Simulation summary

monoclinic HfO2 in P21/c, hafnium-site tungsten neighboring hafnium-site lanthanum, charge -2, spin 3/2, about C1 symmetry, nucleus: La with 7 O at 2.24 to 2.48 Å, part of the defect, 3.83 Å from the atom with the most spin | HSE06 (remark: hardly checked against measurements for such a metal; the isotropic part lacks core polarization) | ¹³⁹La isotropic hyperfine coupling constant: 3.46 MHz | b(¹³⁹La) (A∥ = a_iso + 2b): -0.40 MHz
alpha-Al2O3, oxygen self-interstitial neighboring aluminum-site lanthanum, charge +2, spin 1, about C1 symmetry, nucleus: La with 11 O at 2.11 to 3.06 Å, part of the defect, 4.18 Å from the atom with the most spin | HSE06 (remark: the isotropic part lacks core polarization) | principal ¹³⁹La hyperfine coupling of smallest magnitude: -6.49 MHz | principal ¹³⁹La hyperfine coupling of second-largest magnitude: -7.08 MHz | largest-magnitude principal value of the ¹³⁹La hyperfine tensor: 45.3 MHz
the reaction TiCpCl3* → Ti(cyclo[CCHCHCHCH])Cl3* + H* on Al-terminated Al3Ti(110) precovered with 7.1 CH3 per nm², 1.4 nm² cell | harmonic transition-state theory on optB88-vdW//rev-vdW-DF2 (remark: the same calculation in rev-vdW-DF2 missed its lab check on clean surfaces' barriers; an adsorbed state may be short-lived; the layer has a lower arrangement that the search missed; the search may have missed a lower arrangement of the layer; the layer is metastable; may be too fast, as any rise to the separated fragments isn't counted) | decadic logarithm of the forward rate coefficient in s⁻¹ at 200 °C: -10.1 | decadic logarithm of the forward rate coefficient in s⁻¹ at 300 °C: -6.1 | decadic logarithm of the forward rate coefficient in s⁻¹ at 400 °C: -3.3
hexagonal La2O3 in P-3m1, Cu on La's site, net spin 2 μB at charge +2 and 1 μB at charge +1 | HSE06 (remark: it has rearranged away from the named sites; the same atoms are lower as another defect) | ΔQ in the one-dimensional configuration coordinate diagram (+2/+1): 3.72 amu^½ Å | largest atom displacement on changing charge state, +2/+1: 0.18 Å
an O vacancy near the interface of amorphous ZrO2 on amorphous Al2O3, 5.4 Å into the amorphous ZrO2 from interface 1, total charge 0, reaction: the O vacancy + H2 → 2 H on its cations | HSE06 (remark: one path at one site in one model; the start was held apart, and is no minimum; the H2 is bound to the site; a doubtful saddle; no saddle lies above both ends; the climb out of an intermediate well exceeds this barrier; more than one step, with one saddle converged; not checked against measurements) | Ea,fwd: 0.00 eV
As substituting for Ga near the interface of Al2O3 with the cation-terminated In0.5Ga0.5As(001) surface, within In0.5Ga0.5As at 9.3 Å from interface 2, formed by Al2O3 and the lower In0.5Ga0.5As(001) surface ending in a cation plane | HSE06 (remark: one site in one model; shallow levels aren't counted) | thermodynamically stable charge state for EF at the In0.5Ga0.5As valence band maximum: 2 e | stable charge state at the CBM of In0.5Ga0.5As: 0.00 e
O vacancy near the SiO2 interface on the polar faces of 4H-SiC (model 4), 3.3 Å into the amorphous SiO2 from interface 1, the Si face, (0001), of 4H-SiC against SiO2, total charge 0, reaction: Si-Si + a free H atom → Si• + H-Si, or a bridge of H | HISS (remark: one path at one site in one model; may include a change elsewhere in the stack; not checked against measurements) | transition-state energy referenced to the bare neutral site and an isolated H atom: 0.05 eV | relative energy of the final state, neutral site plus free H atom as reference: -2.47 eV
the aqueous conversion of [Ru(NH3)5(H2O)2]⁴⁺ (capped trigonal prismatic, singlet) to [Ru(NH3)5(H2O)]⁴⁺ (octahedral, triplet), balanced by liquid water | PBE0-D3(BJ)/SMD//B3LYP-D4 with no outer waters (remark: not checked against measurements) | change in standard Gibbs free energy at 25 °C: -9.4 kJ/mol
cubic diamond (C), substitutional cobalt, defect conc. 1E20/cm3, q = -2, 3 unpaired e⁻, excl. free-carrier scattering | HSE06 (partly with r2SCAN force constants) + T-matrix and Boltzmann transport (remark: the same calculation in r2SCAN missed its lab check on dopants that give free carriers; leaves out scattering by the defect's spin or reorientation; from a small supercell, whose images affect the defect strongly) | average defect scattering rate of 4 THz phonons from mass contrast alone: 0.78 ns⁻¹ | average defect scattering rate of 6 THz phonons from mass contrast alone: 5.9 ns⁻¹ | average defect scattering rate of 8 THz phonons from mass contrast alone: 38 ns⁻¹ | average defect scattering rate of 12 THz phonons from mass contrast alone: 370 ns⁻¹ | average defect scattering rate of 16 THz phonons from mass contrast alone: 91 ns⁻¹ | average defect scattering rate of 24 THz phonons from mass contrast alone: 74 ns⁻¹
O vacancy close to the SiO2/GaN interface for the two polar orientations of GaN, 6.1 Å into the amorphous SiO2 from interface 1, the Ga face, (0001), of GaN against SiO2, total charge 0, reaction: Si-Si + HF → Si-F + H-Si | HSE06 (remark: one path at one site in one model; may include a change elsewhere in the stack; not checked against measurements) | relative energy of the initial state (zero: separated neutral site and HF gas molecule): -0.02 eV | transition-state energy relative to the isolated neutral site and gas-phase HF: 1.11 eV | energy of the final state with respect to the neutral site plus free HF: -2.95 eV
amorphous Si2N2O terminated with 1.7 NH2, 3.4 OH and 3.4 NH per nm², O atom (bonded to Si of the surface) of reacted O2 (split into O (on N) and O (on Si)), θ = 0.85 nm⁻² | HSE06 ΔSCF on r2SCAN+rVV10 geometries (remark: not checked against measurements; one small patch, and a learned potential made the glass; the surface is metastable, as it has a lower form; other products may be lower; less sure, as electrons probably drifted into a level that the hole pulls down) | ΔBE(O 1s) vs. gas-phase H2O (reference O bonded to 2 H): -5.25 eV
non-crystalline Al2SiO5, reaction Al-O + HCl → Al-Cl + H-O of one molecule with one Al-O bond, for one 1.81 Å bond chosen as representative, with 4 O around the Al under attack and 1 Si plus 2 Al around the leaving O, at 112° and 122° to the bond | transition-state theory on r2SCAN+rVV10 (remark: not checked against measurements; a learned potential made the glass; other bonds change too; may be several orders of magnitude too high; the search is unsure in glasses with a metal; no tunnelling or back reaction) | log₁₀ of the pseudo-first-order rate constant per bond in s⁻¹, in equilibrium with gas at 1 bar and 25 °C: -27.7
cubic Y2O3 in Ia-3, Sn on Y's site, charge 0, spin 1/2, on the Y site with 6 O at a mean 2.28 Å, about S6 symmetry, nucleus: O with 3 Y at 2.26 to 2.33 Å and 1 Sn at 2.27 Å, 2.27 Å from the atom with the most spin, mean of 6 alike | PBEsol on HSE06 geometries (remark: this charge is never the stable one) | Fermi contact hyperfine coupling a_iso of ¹⁷O: -62.2 MHz | uniaxial hyperfine constant b of the oxygen-17 nucleus (A∥ = a + 2b): -9.93 MHz | nuclear quadrupole coupling constant of ¹⁷O: -3.11 MHz | spin density integrated over the atom's Voronoi cell: 0.082 electrons
a single Co adatom on Pt(111) with a quarter monolayer of C | RPBE (remark: the same calculation in r2SCAN+rVV10 missed its lab check on metal adatoms; the added element's arrangement is assumed) | energy of adsorption from the free atom (negative for stable adsorption): -3.356 eV
zinc-blende CdTe in F-43m, Sc on Cd's site, charge +1, atom: Te with 1 Sc at 2.81 Å and 3 Cd at 2.90 Å, 2.8 Å from the defect | r²SCAN | ground-state partial charge on tellurium from Bader analysis: -0.81 e | Δq_Bader(Te) relative to the pristine bulk: -0.21 e
3C-SiC in F-43m, silicon-site beryllium, 3C polytype, charge 0, spin 1, about C2v symmetry, nucleus: C with 1 Be at 1.79 Å and 3 Si at 1.86 to 1.87 Å, 3.16 Å from the atom with the most spin, mean of 2 alike | HSE06 | isotropic ¹³C hyperfine coupling constant: 11.1 MHz | dipolar ¹³C hyperfine coupling constant T (A∥ = a_iso + 2T): 5.18 MHz | spin density integrated over the atom's Voronoi cell: 0.125 electrons | s-projected spin magnetization within the atom's PAW sphere: 0.005 electrons | p-orbital spin population in the atom's PAW sphere: 0.074 electrons